Within DFT (r2SCAN), F in an interstitial position paired with substitutional Zn (F_i–Zn_Si) in diamond cubic silicon is found to have a pair binding energy (> 0 is attractive) for Zn_Si[0] + F_i[+1] ⇌ (Zn_Si–F_i)[+1] of 1.00 eV, a pair binding energy (> 0 is attractive) for Zn_Si[-1] + F_i[+1] ⇌ (Zn_Si–F_i)[0] of 1.28 eV and a pair binding energy (> 0 is attractive) for Zn_Si[-2] + F_i[+1] ⇌ (Zn_Si–F_i)[-1] of 1.49 eV. The (011) surface of Sb2F7 in P21/m (ending in half a plane of F over half a plane of F and F) was studied in r2SCAN+rVV10, where its γ_surf equals 0.27 J m-2.